Calculated properties

[r2SCAN+rVV10] vacancy-compensated N-doped HfO2 (monoclinic, P21/c) with 3.12% N on anion sites and 1.56% vacancies on O sites, stress-free, Hf32O61N2 cell: mass per unit volume = 10.143 g/cm3, effective polar phonon frequency = 348 cm^-1